m-ZrO2, nearest-neighbor C_O–La_Zr pair, charge state 0, 4-fold coordinated O site, C1 symmetry by r2SCAN meta-GGA => bond length C-O (at the defect) 1.395 Å, net spin moment 1 μB